When hexagonal FeSe (10-10) (13.3 Å slab) is calculated with PBE, the D(E) averaged from about 0.2 eV below to about 0.2 eV above E<sub>F</sub> is 1.096 states/eV per atom, the spin polarization near E<sub>F</sub> is -38.33 % and the largest atomic spin magnetic moment is 2.693 μ_B. We ran PBEsol on AgScGe [P-62m] and found that its D(E) averaged from about 0.2 eV below to about 0.2 eV above E<sub>F</sub> is 0.193 states/eV per atom.